{"formula": "Si", "case": "complex of a substitutional Ga atom and a substitutional Au atom, charge 0, spin 1, about C3v symmetry, nucleus: Au with 3 Si at 2.42 Å and 1 Ga at 2.66 Å, part of the defect and with the most spin", "xc": "DD-PBE0 on HSE06 geometries", "remark": "the ground state is unsure", "net spin on the atom (in its Voronoi cell) [electrons]": 0.311}
{"formula": "monoclinic HfO2", "sg": "No. 14", "case": "complex of Hf-site Si and Hf-site Si, charge -1, spin 1/2, about C1 symmetry, nucleus: Si with 4 O at 1.66 to 1.72 Å, part of the defect, 3.97 Å from the atom with the most spin", "xc": "PBEsol on HSE06 geometries", "remark": "this charge is never the stable one", "net spin on the atom (in its Voronoi cell) [electrons]": 0.003}
{"formula": "3C-SiC", "case": "Si-site Mn, 3C polytype, charge +1, spin 1, about Td symmetry, nucleus: Si with 4 C at 1.88 to 1.89 Å, 5.34 Å from the atom with the most spin, mean of 12 alike", "xc": "PBEsol on HSE06 geometries", "remark": "may be spin-contaminated", "net spin on the atom (in its Voronoi cell) [electrons]": 0.000}